Simulation summary

Compound; Case; Method; Remark; Ga 2p3/2 BE (vs. E_vac of the adsorbate-free surface, one-point calibration to experiment) [eV]
clean GaN(10-10); "surface Ga atom (bonded to 3 N, and to O of the adsorbate; 0.1 Å below the adsorbate-free surface's top heavy atom; one of 5 alike) beside reacted W(CO)6 (split into C6O5W (on Ga and N) and O (on Ga)), adsorbed at a surface density of 1.01 × 10¹⁴ per cm²"; HSE06 ΔSCF on r²SCAN+rVV10 geometries; "its lab check passed, but had no case like this; its calibration, in a metal, may not carry over; other products may be lower"; 1122.06
bare In0.5Ga0.5As(110); "surface Ga atom (bonded to 3 As, and to O of the adsorbate; 0.6 Å below the adsorbate-free surface's top heavy atom) beside intact adsorbed acetylacetone (enol), coverage 0.69 per nm²"; PBEsol ΔSCF on r²SCAN+rVV10 geometries; "its lab check passed, but had no case like this; the alloy is an ordered stand-in; its calibration, in a metal, may not carry over"; 1121.78